PBEsol + Boltzmann transport with electron-phonon scattering gives α-Zr (P63/mmc) an electron-phonon resistivity at 295 K along [100] of 51.7 micro-ohm cm, a ρ$_{ph}$ along the c axis at 295 K of 41.9 micro-ohm cm, an electron-phonon resistivity ρ$_e$-ph at 295 K (inverse of the orientationally averaged conductivity) of 48.0 micro-ohm cm and a carrier mean free path of the electrons at 295 K, as the ρλ product over the electron-phonon resistivity of 2.65 nm.
HISS gives defect complex of Sn_Ga and H near the interface of amorphous HfO$_2$ on amorphous InGa$_3$Zn$_2$O$_8$ (1.4 Å into the amorphous InGa3Zn2O8 from interface 1) (remark: one site in one model; includes a wider rearrangement of the stack; the passivant doesn't stay bonded at the defect; not checked against measurements) an energy change on passivation, atoms exchanged with H$_2$ molecules, Fermi level at midgap of amorphous InGa$_3$Zn$_2$O$_8$ (negative if exothermic) of -2.67 eV.
ωB97M-V/C-PCM//B3LYP-D4 with no outer waters predicts that the binding of C$_2$H$_2$O$_4$ to [SiO$_2$(OH)$_2$]²⁻ in water to give [Si(C$_2$O$_4$)(OH)$_4$]²⁻ (ligand, in any protonation state: oxalate) (remark: not checked against measurements, and ωB97M-V/SMD's mean absolute error on binding constants is 8.1 log units) has a common logarithm of the reaction equilibrium constant at 25 °C of 27.7.
r²SCAN predicts that $\mathrm{Si_{i}}$ diffusion in tungsten mononitride (Pm$\bar{3}$m) (remark: a structure wasn't relaxed in its final electronic state) has a Q$_B$(Si, TS) from Bader charge analysis of -0.15 e, a local magnetic moment on Si in the transition state of 0.0 Bohr magnetons, a transition-state relaxation volume of 16.2 Å³, a minimum Si-W distance at the transition state of 2.28 Å and a minimum Si-N distance at the transition state of 2.86 Å.
PBE0-D3(BJ) gives gaseous Sr(NEt2)2 a d_Sr-N (central atom-ligand bond) of 2.316 Å, an intrinsic atomic orbital charge on the central Sr of 1.82 e and a net Bader charge on the Sr center of 1.56 e.
rev-vdW-DF2 gives the splitting of adsorbed MoO$_2$Cl$_2$ into adsorbed MoOCl$_2$ and one O adatom on the Si-terminated (112) face of tetragonal MoSi$_2$ precovered with oxygen at an areal density of 7.3 atoms/nm² (1.24 nm² cell) (remark: this method missed its lab check on clean surfaces' barriers; the layer has a lower arrangement that the search missed; the surface itself rearranges; may include a further rebuilding of the surface; only an estimate, as no saddle converged) a transition-state energy referenced to the vapor-phase reactant of -3.08 eV.
harmonic transition-state theory on r2SCAN+rVV10//rev-vdW-DF2 gives the reaction Al(CH3CH(CH3)O)Cl2* → AlCl2* + CH3CH(CH3)O* on Al-terminated γ-TiAl(110) (remark: the same calculation in rev-vdW-DF2 missed its lab check on barriers; the slab's lower magnetic state isn't used) a log10 k$_{fwd}$ (s⁻¹) at 200 °C of 3.0, a log10 k$_{fwd}$ (s⁻¹) at 300 °C of 4.8, a log10 k$_{fwd}$ (s⁻¹) at 400 °C of 6.0, a 300 °C reverse rate constant per site at unit coverages, log10(k/s⁻¹) of 8.3 and a log10 of the reactive sticking probability at 300 °C of 0.0.
r²SCAN predicts that an N dangling bond (backed by three Ga) with added H near the interface of Al2SiO5 on GaN(0001) (1.2 Å into the GaN from interface 2, the N face, (000-1), of GaN against Al2SiO5) (remark: one site in one model; a lower structure may be missing; not checked against measurements) has an energy gain on capture of a free H atom (positive if bound) without change of the charge state 0 of 4.80 eV, a binding energy relative to an isolated H atom (positive if bound) with the Fermi level at the valence band maximum of GaN of 4.80 eV, a BE w.r.t. free H atom (positive = bound, midgap E$_F$ in GaN) of 4.46 eV and an E$_{bind}$(H) (isolated-atom reference, exothermic positive, E$_F$ = E$_{CBM}$ of GaN) of 3.28 eV.